{"compound": "wurtzite GaN", "space_group": "P63mc", "system": "vacancy of Ga next to interstitial F, charge +1, spin 3/2, about C3v symmetry, nucleus: Ga with 4 N at 1.94 to 1.96 Å, 4.71 Å from the atom with the most spin, mean of 6 alike", "method": "HSE", "remark": "a state with opposed spins is lower; the ground state is unsure; the isotropic part lacks core polarization", "isotropic ⁶⁹Ga hyperfine coupling a [MHz]": 1.86, "axial ⁶⁹Ga hyperfine coupling b (A∥ = a + 2b) [MHz]": 0.70}
{"compound": "beta-Ga₂O₃", "system": "C–F defect pair (C_{O}–F_{O}), charge 0, spin 1/2, on the O site with 3 Ga at a mean 1.91 Å and the O site with 3 Ga at a mean 1.87 Å, about C1 symmetry, nucleus: Ga with 1 C at 1.87 Å and 3 O at 1.87 to 1.90 Å, 1.87 Å from the atom with the most spin", "method": "DD-PBE0 on HSE06 geometries", "remark": "this charge is never the stable one; the isotropic part lacks core polarization", "isotropic ⁶⁹Ga hyperfine coupling a [MHz]": -186, "axial ⁶⁹Ga hyperfine coupling b (A∥ = a + 2b) [MHz]": 6.71}
{"compound": "indium gallium zinc oxide InGaZnO₄", "space_group": "P2/m", "system": "Ga–O defect pair (Ga_{Zn}–Oᵢ), Ga and Zn ordered in rows, charge 0, spin 1/2, about C1 symmetry, nucleus: Ga with 5 O at 1.81 to 2.18 Å, 1.81 Å from the atom with the most spin", "method": "HSE", "remark": "this charge is never the stable one; the isotropic part lacks core polarization", "isotropic ⁶⁹Ga hyperfine coupling a [MHz]": -71.2, "axial ⁶⁹Ga hyperfine coupling b (A∥ = a + 2b) [MHz]": -1.07}